Simulation summary

Crystal; System; Theory; Remark; Result
the gas-phase dissociative ionization e⁻ + SiH2(NHMe2) → SiH2⁺ + HNMe2 + 2 e⁻; -; r²SCAN-D4//ωB97X-D3(BJ); not checked against measurements; thermochemical threshold energy at 0 K 10.41 eV
gaseous WOF4⁻; doublet, anion of: tetrafluorooxotungsten; ωB97X-D3(BJ); -; "zero-point energy 0.307 eV; lowest harmonic wavenumber 73 cm-1; highest harmonic wavenumber 1051 cm-1"